Calculated properties

Q: What does DFT (r2SCAN) give for the 121Sb Mössbauer spectrum of Mg2Pd8Sb (space group #71)?
A: The isomer shift against InSb (Sb) is 1.89 mm/s, the quadrupole coupling (Sb) is -5.29 mm/s, the field gradient Vzz (Sb) is 12.1 ×10²¹ V/m² and the field gradient's asymmetry (Sb) is 0.50.

Q: What does DFT (r2SCAN) give for the 121Sb Mössbauer spectrum of RhSSb (space group #29)?
A: The isomer shift against InSb (Sb) is -0.13 mm/s, the quadrupole coupling (Sb) is -15.95 mm/s, the field gradient Vzz (Sb) is 36.4 ×10²¹ V/m² and the field gradient's asymmetry (Sb) is 0.07.